{"formula": "Rb2AuI8", "sg": "C2/m", "xc": "r²SCAN+rVV10", "plasma energy [eV]": 1.47, "rms band velocity at the Fermi level [×10⁵ m/s]": 5.18, "figure of merit ρ0λ [×10⁻¹⁶ Ω m²]": 126, "plasma frequency along the direction where it is lowest [eV]": 0.21, "maximum plasma energy ħω_p [eV]": 2.51, "figure of merit ρλ along the optimal transport axis [×10⁻¹⁶ Ω m²]": 43.9}
{"formula": "C₁₃H₁₄O₂S₂", "sg": "P1̄, #2", "xc": "r²SCAN+rVV10", "NN C–H separation [Å]": 1.08, "NN C–O separation [Å]": 1.23, "nearest-neighbour spacing d(C–C) [Å]": 1.37, "NN C–S separation [Å]": 1.74}
{"formula": "PaTc₂Al", "sg": "P4/mmm, #123", "xc": "r²SCAN", "mean atoms-in-molecules (AIM) basin volume for Pa [Å3]": 18.4, "mean atoms-in-molecules (AIM) basin volume for Tc [Å3]": 19.8, "mean atoms-in-molecules (AIM) basin volume for Al [Å3]": 9.8}
{"formula": "TiMn₆Sn₆", "sg": "P6/mmm, #191", "xc": "r²SCAN", "principal EFG component Vzz at the Ti site [×10²¹ V/m²]": 0.05, "Ti quadrupolar asymmetry parameter ηQ": 0.00, "Ti NQCC (absolute value) [MHz]": 0.288, "position of the highest-frequency peak in the titanium NQR spectrum [MHz]": 0.062, "principal EFG component Vzz at the Mn site [×10²¹ V/m²]": -3.96, "Mn quadrupolar asymmetry parameter ηQ": 0.36}